DFT results

## [Pb(H2O)6]²⁺(aq), distorted pentagonal pyramidal, singlet
ωB97M-V/SMD//B3LYP-D4 with no outer waters results
min. Pb–O(aqua) Wiberg bond order (WBO): 0.15
max. WBI(Pb–OH2): 0.26